DFT results

| formula | symmetry | case | theory | remark | result |
|---|---|---|---|---|---|
| CH3CH2CH2* → CH3CH2CH* + H* on Si/Ti-terminated Ti5Si3(0001) | - | - | harmonic transition-state theory on optB88-vdW//rev-vdW-DF2 | the same calculation in rev-vdW-DF2 missed its lab check on barriers; the program warned about an electronic state; the barrier may be too low, as DFT didn't follow the whole path | log10 of the forward rate constant in s⁻¹ at 200 °C 4.3; log10 of the forward rate constant in s⁻¹ at 300 °C 5.9; log10 of the forward rate constant in s⁻¹ at 400 °C 7.1; log10 of the site-normalized backward rate constant in s⁻¹ at unit coverages, 300 °C -1.6 |
| non-crystalline In2O3 | - | reaction In-O + HCl → In-Cl + H-O of one molecule with one In-O bond, at one 2.21 Å bond picked for a low transition state, with the attacked In bonded to 5 O, and the leaving O to 4 In at angles of 91°, 97° and 155° to the bond | r2SCAN on r2SCAN+rVV10 geometries | the same calculation in r2SCAN+rVV10 missed its lab check on reaction energies; a learned potential made the glass; other bonds change too; the search is unsure in glasses with a metal; the molecule falls apart with no barrier; includes a lasting rearrangement of the glass | overall reaction energy from the free gas molecule and guest-free glass to the product (negative if downhill) 0.23 eV |
| a-In-Zn-O (cation ratio In:Zn = 1:2) | - | O atom (bonded to 1 In and 3 Zn; 2.65 Å from the defect) at an O vacancy with one H 2.9 Å away (charge -1; as H on metal; the missing O was bonded to 4 Zn; the metals nearest to the vacant site are Zn at 1.5 Å, Zn at 1.6 Å, Zn at 1.8 Å, Zn at 2.3 Å and Zn at 3.2 Å) | LAK on r2SCAN geometries | such values missed their lab check; a learned potential made the glass; it may ionize in a larger cell; metals trap two of the electrons, and in HSE06 such forms are almost never as stable as charge +1 | ¹⁷O C_Q -2.18 MHz |
| wurtzite BeO | P63mc | interstitial Ag | HSE06 | the guest may have taken a host atom's site | nearest-neighbour Ag–O distance, charge state 0 2.02 Å; nearest-neighbour Ag–O distance, charge state -1 2.02 Å |